Calculated properties

Calculations on Mg2NaAlSe4 in I-42m with PBE0 yield an atomic volume of 26 Å³ per atom.

Calculations on Ta2VSiC4 in P3m1 with PBEsol yield an atomic volume of 12 Å³ per atom.